First-principles data

We ran r2SCAN on KCoNp₂S₄ (Cmcm) and found that its mh* along c is 1.6 mₑ, its effective mass of holes in the b direction is 9.5 mₑ and its effective mass of holes in the a direction is 10 mₑ.
We ran r2SCAN+U on NiGaBO₄ (Cmcm) and found that its mh* along c is 1.5 mₑ, its effective mass of holes in the a direction is 2.2 mₑ and its effective mass of holes in the b direction is 3.5 mₑ.
We ran r2SCAN on PbCd₂UO₆ (R3̄) and found that its basal-plane hole effective mass is 2.2 mₑ and its mh* along c is 2.7 mₑ.
We ran r2SCAN+rVV10 on C11H11NO6 (P-1) and found that its effective mass of holes in the a direction is 1.5 mₑ.
We ran r2SCAN+U on RbNa₂MoF₆ (Pnnm) and found that its effective mass of holes in the a direction is 8.4 mₑ and its effective mass of holes in the b direction is 43 mₑ.
We ran r2SCAN on Ag₃IO₆ (C2/m) and found that its effective mass of holes in the b direction is 1.6 mₑ, its hole mass 21° off [101] is 2.3 mₑ and its hole mass 21° off [101̄] is 6.2 mₑ.
When CsGdCl4 (P-1) is calculated with r2SCAN+rVV10, the hole mass 3° off [110] is 2.6 mₑ, the hole mass 10° off [11̄0] is 5.8 mₑ and the mh* (11° from c*) is 26 mₑ.
When Y₂GeTe₄ (C2/m) is calculated with r2SCAN+rVV10, the hole eff. mass (10° from c) is 0.40 mₑ, the effective mass of holes in the b direction is 0.49 mₑ and the hole effective mass at 10° from the normal to the bc plane is 1.6 mₑ.